Simulation summary

At the the study of doping limits (r2SCAN, against HSE06's band edges) level, Ga27As26N [P1] shows an n-type doping limit below the CBM of 0.01 eV and an E_pin(p-type) − E_VBM of -0.55 eV.
According to the study of doping limits (r2SCAN, against HSE06's band edges), jeppeite (K2Ti6O13) [C2/m] has an n-type doping limit below the CBM of -0.26 eV and an E_pin(p-type) − E_VBM of 1.70 eV.
At the the study of doping limits (r2SCAN, against HSE06's band edges) level, CuInS₂ [Pna2₁] shows an n-type doping limit below the CBM of -0.21 eV and an E_pin(p-type) − E_VBM of -0.16 eV.
According to the study of doping limits (r2SCAN+rVV10, against HSE06's band edges), Tl₂Cu₂SnTe₄ [Fmm2] has an n-type doping limit below the CBM of 0.178 eV and an E_pin(p-type) − E_VBM of 0.31 eV.
At the the study of doping limits (r2SCAN+rVV10, against HSE06's band edges) level, Li₂CaGeO₄ [I4̄2m] shows an n-type doping limit below the CBM of 1.31 eV.
At the the study of doping limits (r2SCAN, against HSE06's band edges) level, BaSr₂Sn₃O₉ [C2] shows an n-type doping limit below the CBM of -1.10 eV and an E_pin(p-type) − E_VBM of 0.95 eV.
According to the study of doping limits (r2SCAN, against HSE06's band edges), Sr4PdO6 [R-3c] has an n-type doping limit below the CBM of 0.76 eV, an E_pin(p-type) − E_VBM of 0.50 eV and a lower of the n-type and p-type doping limits of 0.50 eV.
According to the study of doping limits (r2SCAN+rVV10, against HSE06's band edges), Ga₂SnTe [I4̄2d] has an n-type doping limit below the CBM of 0.17 eV and an E_pin(p-type) − E_VBM of -0.16 eV.
At the the study of doping limits (r2SCAN, against HSE06's band edges) level, YGaO₃ [R3̄] shows an n-type doping limit below the CBM of 1.87 eV.
At the the study of doping limits (r2SCAN, against HSE06's band edges) level, Ca2Ta2O7 [P21] shows an n-type doping limit below the CBM of 0.23 eV and an E_pin(p-type) − E_VBM of 1.57 eV.
According to the study of doping limits (r2SCAN, against HSE06's band edges), ordered LiMg₀.₅Zn₀.₅N [R3m] has an n-type doping limit below the CBM of 1.10 eV and an E_pin(p-type) − E_VBM of 0.62 eV.
According to the study of doping limits (r2SCAN+rVV10, against HSE06's band edges), ordered CdSnSb₀.₅As₁.₅ [C2] has an n-type doping limit below the CBM of -0.67 eV and an E_pin(p-type) − E_VBM of -0.06 eV.
At the the study of doping limits (r2SCAN, against HSE06's band edges) level, Ca3Ga3TaSi2O14 [P321] shows an n-type doping limit below the CBM of 1.50 eV and an E_pin(p-type) − E_VBM of 2.09 eV.
At the the study of doping limits (r2SCAN+rVV10, against HSE06's band edges) level, Ca₅Si₂N₆ [C2/c] shows an n-type doping limit below the CBM of 0.03 eV, an E_pin(p-type) − E_VBM of 0.16 eV and a larger of the n-type and p-type doping limits of 0.16 eV.
According to the study of doping limits (r2SCAN, against HSE06's band edges), BiGa₂Se₄ [P4/nnc] has an n-type doping limit below the CBM of 0.63 eV.
At the the study of doping limits (r2SCAN+rVV10, against HSE06's band edges) level, Tl₂HgSiSe₄ [I4̄2m] shows an n-type doping limit below the CBM of 0.341 eV.